Calculated properties

At the DFT (r2SCAN) level, a Ga atom (bonded to 5 O; 2.75 Å from the defect) at interstitial H (charge +1; as a hydroxyl; nearest metals Zn at 2.3 Å, In at 2.3 Å, Zn at 2.4 Å, Ga at 2.7 Å and Zn at 3.0 Å) in amorphous In-Ga-Zn oxide (In:Ga:Zn = 2:1:3) (remark: not checked against measurements; a learned potential made the glass; without the cell's charged background, about 0.2 eV higher per unit of positive charge; with the core hole its sign may differ) shows a Ga 1s XPS binding energy shift (initial-state approximation) referenced to the mean of all Ga sites in the defect-free film of 0.28 eV and an initial-state contribution to the Ga 1s binding energy shift, referenced to the same atom with no defect present of 0.37 eV. At the r2SCAN on r2SCAN+rVV10 geometries level, an O atom (bonded to H and C, and to Ru of the surface; donating an H bond to O) of intact adsorbed tBuOH on Ru(0001)-p(2×2)-O (θ = 1/4, hcp sites) (θ = 0.99 nm⁻²) shows an initial-state Bader charge of O (no core hole) of -1.20 e, a q_Bader(O) with the core hole (hole charge included) of -0.79 e and a change in adsorbate Bader electron population from the ground state to the core-hole state (overestimates electron transfer) of 0.29. According to ωB97X-D3(BJ), gaseous CoCp(N2)⁻ (doublet, anion of: (cyclopentadienyl)(dinitrogen)cobalt) has a q_Hirshfeld(Co) of -0.04 e, a Hirshfeld charge of the cyclopentadienyl ligand of -0.53 e, a Hirshfeld charge on the dinitrogen ligand of -0.43 e, a net Hirshfeld spin population at the Co site of 1.49, a cyclopentadienyl ligand spin population from Hirshfeld analysis of 0.04 and a Hirshfeld spin population on the dinitrogen ligand of -0.53. At the r2SCAN+rVV10 level, the etch step *Al + *OH + HBr(g) → *Al-Br + H2O(g) (HBr turning OH into H2O) on amorphous Al2O3 with 7.2 OH per nm² (1.11 nm² cell) (remark: not checked against measurements; a better way to the gas may need less; a higher saddle may lie on the way; a lower path may exist; one patch of a glass that a learned potential made; other bonds change too; the saddle covers only a later part of the step; the surface is metastable, as it has a lower form) shows an E_a,overall (largest rise from any state to a later one, incl. desorption) of 0.55 eV. According to DFT (r2SCAN), an O atom (bonded to 1 In and 3 Zn at 1.99 to 2.11 Å) in amorphous In-Ga-Zn oxide (In:Ga:Zn = 3:1:2) (defect-free, quenched sample 4) (remark: such values missed their lab check; a learned potential made the glass) has a ¹⁷O quadrupolar coupling constant C_Q of -2.63 MHz and a η_Q of 0.41. According to RPBE, cubic platinum in Fm-3m, cubic (shear plane (111), shear direction [1-10], remaining stresses zero) (remark: not checked against measurements; so low a stress is rough, and there may be a later peak; sensitive to the electronic smearing) has an engineering shear strain γ_m corresponding to the stress maximum of 5.2 %. At the transition-state theory on HSE06-D3(BJ)//r2SCAN+rVV10 level, the reaction Mo(CO)6 → Mo(CO)5* + CO on amorphous SiO2 with 4.1 OH/nm² (at a gas pressure of 10 Pa, in a 1.45 nm² simulation cell) (remark: r2SCAN+rVV10 missed its lab check on sticking probabilities; one patch of a glass that a learned potential made; the slab has a lower form) shows a log10 of the net rate per site in s⁻¹ at 150 °C, ignoring competing reactions of -4.2, a log10 of the net rate per site in s⁻¹ at 250 °C, ignoring competing reactions of -3.5, a log10 of the net rate per site in s⁻¹ at 350 °C, ignoring competing reactions of -3.0 and a log10 of the net rate per site in s⁻¹ at 450 °C, ignoring competing reactions of -2.6. At the DFT (r2SCAN) level, an O atom (bonded to 2 In and 1 Zn; 2.90 Å from the defect) at an O vacancy holding one H (charge -1; as H on metal; the missing O was bonded to 2 In and 2 Zn; nearest metals In at 1.7 Å, Zn at 1.8 Å, In at 2.1 Å, Zn at 2.3 Å and Ga at 3.4 Å) in low-density a-InGaZnO4 (ρ = 5.24 g/cm³) (remark: not checked against measurements; a learned potential made the glass; it may ionize in a larger cell; metals trap two of the electrons, and in HSE06 such forms are almost never as stable as charge +1; without the cell's charged background, about 0.2 eV higher per unit of positive charge; with the core hole its sign may differ) shows an O 1s XPS binding energy shift (initial-state approximation) referenced to the mean of all O sites in the defect-free film of -0.21 eV and an initial-state contribution to the O 1s binding energy shift, referenced to the same atom with no defect present of -0.03 eV.